DFT results

D019 Ti₃Ga [P6₃/mmc] by r2SCAN => average interband ε₂ between 800 and 2500 nm 49
AgZn₂AlS₄ [I4̄2m] by r2SCAN => ab-plane effective electron mass 0.23 m_0, electron effective mass m_e* along the c direction 0.22 m_0